| compound | symmetry | functional | remark | result |
|---|---|---|---|---|
| SrSnSe2 | Cm | vdW-DF-C09 | doubtful | calculated minimum direct band gap 0.235 eV |
| La4HfZr3Ge4 | C2/m | DFT-r2SCAN | - | mean atomic volume 25.4 Å³ per atom |